Compound; Space group; Functional; Result
GeSi3C3Sn; Pm, monoclinic; PBE; mean distance from Ge to its 3 nearest neighbours 2.527 Å
Ge4AsS2Cl; Pm, monoclinic; rev-vdW-DF2; mean distance from Ge to its 3 nearest neighbours 2.510 Å
Sn2Pb3Ge3Te2Se6; Cm, monoclinic; rVV10; "mean distance from Ge to its 3 nearest neighbours 2.703 Å; mean distance from Pb to its 3 nearest neighbours 3.032 Å"
SnGe3C4; Pm; PBE; "mean distance from Ge to its 3 nearest neighbours 2.050 Å; mean distance from Sn to its 3 nearest neighbours 2.156 Å"
Ge5C7; Cm, monoclinic; r2SCAN; mean distance from Ge to its 3 nearest neighbours 2.117 Å